DFT results

[HSE12+SOC] NbSeTi [P4/nmm, No. 129]: near-Fermi-level density of states (DOS, window half-width ≈ 0.2 eV) = 0.382 states/eV per atom
[optPBE-vdW] AgMnSe2 [R3m, No. 160] (remark: not the ground state): near-Fermi-level density of states (DOS, window half-width ≈ 0.2 eV) = 0.572 states/eV per atom, mean Fermi velocity ⟨vF⟩ = 3.149 10⁵ m/s, spin polarization P close to the Fermi level = 16.93 %, largest local spin magnetic moment μ_spin = 3.538 Bohr magnetons
[optB88-vdW] MgRu2Sn2 [P4/mbm, No. 127]: near-Fermi-level density of states (DOS, window half-width ≈ 0.2 eV) = 0.403 states/eV per atom
[r2SCAN] AlCo2Mo (1 1 0) [Fm-3m, No. 225], 10.3 Å film: near-Fermi-level density of states (DOS, window half-width ≈ 0.2 eV) = 0.694 states/eV per atom, spin polarization P close to the Fermi level = 35.96 %, largest local spin magnetic moment μ_spin = 1.322 Bohr magnetons
[r²SCAN+D3(BJ)-ATM] BaScAu [P4/nmm], (100) surface, 12.0 Å film: near-Fermi-level density of states (DOS, window half-width ≈ 0.2 eV) = 1.336 states/eV per atom
[r2SCAN] Ge2IrTi2 (1 0 1) [P4/mnc, No. 128], 9.6 Å film: near-Fermi-level density of states (DOS, window half-width ≈ 0.2 eV) = 0.576 states/eV per atom
[PBEsol] Au8In [C2/m], (100) surface, 17.2 Å film: near-Fermi-level density of states (DOS, window half-width ≈ 0.2 eV) = 0.307 states/eV per atom
[HSEsol] Ga3Rh4Sc (10-10) [R-3m, No. 166], 6.2 Å film: near-Fermi-level density of states (DOS, window half-width ≈ 0.2 eV) = 0.377 states/eV per atom
[vdW-DF] Au2Ba (1 1 0) [I4_1/amd, No. 141], 4.7 Å film (remark: doubtful: the k-mesh, or the interpolation on it, may be too coarse): near-Fermi-level density of states (DOS, window half-width ≈ 0.2 eV) = 0.253 states/eV per atom
[LDA] Ag8GaZn2 (1 1 0) [C2/m, No. 12], 7.8 Å film: near-Fermi-level density of states (DOS, window half-width ≈ 0.2 eV) = 0.289 states/eV per atom
[r2SCAN] Al2B2Fe2Pd [Cmmm, No. 65]: near-Fermi-level density of states (DOS, window half-width ≈ 0.2 eV) = 0.313 states/eV per atom, spin polarization P close to the Fermi level = 1.01 %, largest local spin magnetic moment μ_spin = 1.630 Bohr magnetons
[TASK] MoSi2 [Pnma], (001) surface, 8.4 Å film: near-Fermi-level density of states (DOS, window half-width ≈ 0.2 eV) = 0.189 states/eV per atom
[r²SCAN+SOC] Mg5Pt3 (1 0 1) [I4/mcm, No. 140], 4.7 Å film (remark: doubtful): near-Fermi-level density of states (DOS, window half-width ≈ 0.2 eV) = 0.391 states/eV per atom
[TM] TaV2Ru [F-43m]: near-Fermi-level density of states (DOS, window half-width ≈ 0.2 eV) = 0.664 states/eV per atom, mean Fermi velocity ⟨vF⟩ = 4.265 10⁵ m/s
[PBEsol] BaCuSn [P4/nmm]: near-Fermi-level density of states (DOS, window half-width ≈ 0.2 eV) = 0.614 states/eV per atom, G_Hill = 16.82 GPa, VRH Young's modulus = 43.55 GPa, elastic stiffness c11 = 82.20 GPa, elastic stiffness c12 = 18.78 GPa, elastic stiffness c13 = 19.19 GPa
[HISS] Au2Ti (1 0 1) [I4/mmm, No. 139], 15.8 Å film: near-Fermi-level density of states (DOS, window half-width ≈ 0.2 eV) = 0.258 states/eV per atom, spin polarization P close to the Fermi level = 5.71 %, largest local spin magnetic moment μ_spin = 1.219 Bohr magnetons